{"compound": "monoclinic BiSb3Te6", "space_group": "Cm", "system": "neutral Va_{Te} defect (site 1 of 6), supercell of 30 atoms", "method": "PBE+D3(BJ)", "avg. 1NN radial relaxation around the defect (+ outward, − inward) [Å]": -0.148, "maximum displacement of a host atom from its unrelaxed position [Å]": 0.182}
{"compound": "orthorhombic InGaAlAs3", "space_group": "Imm2", "system": "neutral Va_{As} defect (next to 2 Al and 2 In), supercell of 30 atoms", "method": "PBEsol", "avg. 1NN radial relaxation around the defect (+ outward, − inward) [Å]": -0.277, "maximum displacement of a host atom from its unrelaxed position [Å]": 0.571}
{"compound": "tetragonal Sr3Sc2Cu2O5S2", "space_group": "I4/mmm", "system": "neutral Va_{Cu} defect, supercell of 28 atoms", "method": "PBEsol", "avg. 1NN radial relaxation around the defect (+ outward, − inward) [Å]": 0.017, "maximum displacement of a host atom from its unrelaxed position [Å]": 0.295}
{"compound": "MoVS4", "space_group": "P-6m2", "system": "neutral Mo-on-V antisite, 24-atom cell", "method": "PBE+D3(BJ)", "avg. 1NN radial relaxation around the defect (+ outward, − inward) [Å]": 0.038, "maximum displacement of a host atom from its unrelaxed position [Å]": 0.039}
{"compound": "GeSiO4", "space_group": "P-421m", "system": "neutral O vacancy (next to 2 Ge and 1 Si), 24-atom cell", "method": "PBEsol", "avg. 1NN radial relaxation around the defect (+ outward, − inward) [Å]": -0.176, "maximum displacement of a host atom from its unrelaxed position [Å]": 0.608}
{"compound": "tetragonal Li2PtH4", "space_group": "I4/mmm", "system": "neutral Va_{Pt} defect, supercell of 28 atoms", "method": "r²SCAN", "avg. 1NN radial relaxation around the defect (+ outward, − inward) [Å]": -0.362, "maximum displacement of a host atom from its unrelaxed position [Å]": 1.105}
{"compound": "monoclinic Nb2W2CN3", "space_group": "Pm", "system": "neutral Va_{N} defect (site 3 of 3), supercell of 24 atoms", "method": "r²SCAN", "avg. 1NN radial relaxation around the defect (+ outward, − inward) [Å]": -0.003, "maximum displacement of a host atom from its unrelaxed position [Å]": 0.094}
{"compound": "anhydrite (CaSO4)", "space_group": "Cmcm", "system": "neutral S vacancy, 36-atom cell", "method": "PBEsol", "avg. 1NN radial relaxation around the defect (+ outward, − inward) [Å]": -0.223, "maximum displacement of a host atom from its unrelaxed position [Å]": 0.236}
{"compound": "triclinic NaScZn4As4", "space_group": "P-1", "system": "neutral Va_{Zn} defect (7-fold site), supercell of 30 atoms", "method": "PBEsol", "avg. 1NN radial relaxation around the defect (+ outward, − inward) [Å]": -0.127, "maximum displacement of a host atom from its unrelaxed position [Å]": 0.241}
{"compound": "triclinic GaSiGe2", "space_group": "P1", "system": "neutral Va_{Ga} defect (next to 3 Ga, 4 Ge and 3 Si), supercell of 32 atoms", "method": "LDA", "avg. 1NN radial relaxation around the defect (+ outward, − inward) [Å]": -0.041, "maximum displacement of a host atom from its unrelaxed position [Å]": 0.228}
{"compound": "B20 CoGe", "space_group": "P2_13", "system": "neutral Va_{Ge} defect, supercell of 32 atoms", "method": "PBE", "avg. 1NN radial relaxation around the defect (+ outward, − inward) [Å]": -0.038, "maximum displacement of a host atom from its unrelaxed position [Å]": 0.151}
{"compound": "rhombohedral ordered ZnS0.5Se0.5", "space_group": "R3m", "system": "neutral S_{Se} defect, supercell of 28 atoms", "method": "PBEsol", "avg. 1NN radial relaxation around the defect (+ outward, − inward) [Å]": -0.089, "maximum displacement of a host atom from its unrelaxed position [Å]": 0.089}
{"compound": "trigonal CoAuAl3", "space_group": "P3m1", "system": "neutral Va_{Al} defect (11-fold site), supercell of 30 atoms", "method": "LDA", "avg. 1NN radial relaxation around the defect (+ outward, − inward) [Å]": -0.089, "maximum displacement of a host atom from its unrelaxed position [Å]": 0.398}
{"compound": "demicheleite-(Cl) (BiSCl)", "system": "neutral Va_{Bi} defect, supercell of 24 atoms", "method": "r2SCAN+D3(BJ)", "avg. 1NN radial relaxation around the defect (+ outward, − inward) [Å]": -0.513, "maximum displacement of a host atom from its unrelaxed position [Å]": 2.299}
{"compound": "monoclinic Pt3PdSi4", "space_group": "Pm", "system": "neutral Va_{Si} defect (site 2 of 4), supercell of 32 atoms", "method": "PBEsol", "avg. 1NN radial relaxation around the defect (+ outward, − inward) [Å]": -0.008, "maximum displacement of a host atom from its unrelaxed position [Å]": 0.158}
{"compound": "Sc2Ge2Te5", "space_group": "P-3m1", "system": "neutral Ge-on-Sc antisite, 36-atom cell", "method": "rev-vdW-DF2", "avg. 1NN radial relaxation around the defect (+ outward, − inward) [Å]": 0.029, "maximum displacement of a host atom from its unrelaxed position [Å]": 0.280}
{"compound": "monoclinic YSc4In2N7", "space_group": "Cm", "system": "neutral Va_{Sc} defect (site 4 of 4), supercell of 28 atoms", "method": "PBEsol", "avg. 1NN radial relaxation around the defect (+ outward, − inward) [Å]": 0.176, "maximum displacement of a host atom from its unrelaxed position [Å]": 0.212}
{"compound": "Hf2TiC3", "space_group": "P-3m1", "system": "neutral Ti-on-Hf antisite, 24-atom cell", "method": "r²SCAN", "avg. 1NN radial relaxation around the defect (+ outward, − inward) [Å]": -0.038, "maximum displacement of a host atom from its unrelaxed position [Å]": 0.042}
{"compound": "LaNi2P2", "space_group": "I4/mmm", "system": "neutral La vacancy, 25-atom cell", "method": "PBE", "avg. 1NN radial relaxation around the defect (+ outward, − inward) [Å]": -0.015, "maximum displacement of a host atom from its unrelaxed position [Å]": 0.045}
{"compound": "AlB3P2As2", "space_group": "R3m", "system": "neutral Al-on-As antisite (4-fold site), 32-atom cell", "method": "LDA", "avg. 1NN radial relaxation around the defect (+ outward, − inward) [Å]": 0.078, "maximum displacement of a host atom from its unrelaxed position [Å]": 0.080}
{"compound": "rutile TiO2", "space_group": "P4_2/mnm", "system": "neutral Va_{Ti} defect, supercell of 24 atoms", "method": "PBE", "avg. 1NN radial relaxation around the defect (+ outward, − inward) [Å]": 0.177, "maximum displacement of a host atom from its unrelaxed position [Å]": 0.429}
{"compound": "monoclinic SrWO4", "space_group": "C2/c", "system": "neutral Va_{O} defect, supercell of 24 atoms", "method": "r²SCAN", "avg. 1NN radial relaxation around the defect (+ outward, − inward) [Å]": 0.072, "maximum displacement of a host atom from its unrelaxed position [Å]": 0.214}
{"compound": "rhombohedral Ga2ScInO6", "space_group": "R3", "system": "neutral Va_{Sc} defect, supercell of 40 atoms", "method": "PBEsol", "avg. 1NN radial relaxation around the defect (+ outward, − inward) [Å]": 0.147, "maximum displacement of a host atom from its unrelaxed position [Å]": 0.209}
{"compound": "Cs2MnNiI6", "space_group": "P-3m1", "system": "neutral Cs vacancy, 30-atom cell", "method": "PBE", "avg. 1NN radial relaxation around the defect (+ outward, − inward) [Å]": 0.047, "maximum displacement of a host atom from its unrelaxed position [Å]": 0.109}
{"compound": "B2 ZrRu", "system": "neutral Zr_{Ru} defect, supercell of 32 atoms", "method": "PBE", "avg. 1NN radial relaxation around the defect (+ outward, − inward) [Å]": 0.056, "maximum displacement of a host atom from its unrelaxed position [Å]": 0.056}
{"compound": "rhombohedral GaAlO3", "space_group": "R3c", "system": "neutral Va_{Al} defect, supercell of 40 atoms", "method": "PBEsol", "avg. 1NN radial relaxation around the defect (+ outward, − inward) [Å]": 0.163, "maximum displacement of a host atom from its unrelaxed position [Å]": 0.258}
{"compound": "monoclinic Sc3In3GaN7", "space_group": "Cm", "system": "neutral Va_{In} defect (site 1 of 3), supercell of 42 atoms", "method": "PBEsol", "avg. 1NN radial relaxation around the defect (+ outward, − inward) [Å]": 0.139, "maximum displacement of a host atom from its unrelaxed position [Å]": 0.181}
{"compound": "ZrHfN2", "space_group": "P4/mmm", "system": "neutral N vacancy (next to 4 Hf and 2 Zr), 32-atom cell", "method": "PBEsol", "avg. 1NN radial relaxation around the defect (+ outward, − inward) [Å]": 0.020, "maximum displacement of a host atom from its unrelaxed position [Å]": 0.043}
{"compound": "tetragonal ordered Hf0.5Ti0.5SiO4", "space_group": "I-4m2", "system": "neutral Va_{Si} defect (site 1 of 2), supercell of 36 atoms", "method": "PBEsol", "avg. 1NN radial relaxation around the defect (+ outward, − inward) [Å]": 0.178, "maximum displacement of a host atom from its unrelaxed position [Å]": 0.603}
{"compound": "hexagonal Na3Sb", "space_group": "P63/mmc", "system": "neutral Sb vacancy, 24-atom cell", "method": "r²SCAN", "avg. 1NN radial relaxation around the defect (+ outward, − inward) [Å]": 0.074, "maximum displacement of a host atom from its unrelaxed position [Å]": 0.471}
{"compound": "alpha-MoSi2", "space_group": "I4/mmm", "system": "neutral Si vacancy, 27-atom cell", "method": "PBEsol", "avg. 1NN radial relaxation around the defect (+ outward, − inward) [Å]": 0.006, "maximum displacement of a host atom from its unrelaxed position [Å]": 0.102}
{"compound": "tetragonal Al3As2Sb", "space_group": "I-4m2", "system": "neutral Al_{Sb} defect, supercell of 54 atoms", "method": "r²SCAN", "avg. 1NN radial relaxation around the defect (+ outward, − inward) [Å]": -0.054, "maximum displacement of a host atom from its unrelaxed position [Å]": 0.169}